Computed values

| Compound | System | Method | Remark | ¹⁷O quadrupolar coupling constant C_Q [MHz] | Electric field gradient asymmetry parameter |
|---|---|---|---|---|---|
| low-density a-InGaZnO4 (ρ = 5.53 g/cm³) | O atom (neighbours Ga at 1.85 Å (which has 4 O), Zn at 2.00 Å (4 O), In at 2.06 Å (4 O); 2.88 Å from the defect) at interstitial H (charge -1; as H on metal; nearest metals Zn at 1.7 Å, In at 1.9 Å, Ga at 3.1 Å, Ga at 3.4 Å and Zn at 3.4 Å) | r²SCAN | such values missed their lab check; a learned potential made the glass; usually not the lowest form at this charge | 4.61 | 0.44 |